With DFT-r2SCAN, we obtain for Pd8Ga2Te in C2/m an incompressibility of 134 GPa. Calculations on Lu2Pd2O7 in Fd-3m with DFT-r2SCAN yield a Vzz at the Lu nucleus of -21.3 ×10²¹ V/m², a Lu quadrupolar asymmetry parameter ηQ of 0.00, a Lu NQCC (absolute value) of 1797 MHz and a highest zero-field quadrupole resonance frequency of the Lu nuclei of 385 MHz.